DFT results

- RbZnNpTe3 [No. 63]: HSE calculated smallest valence-to-conduction band separation at the same k-point 1.52 eV
- YPd8Zn2 [C2/m]: r²SCAN R(450 nm) 55 %, R(550 nm) 58 %, R(633 nm) 59 %, R(650 nm) 59 %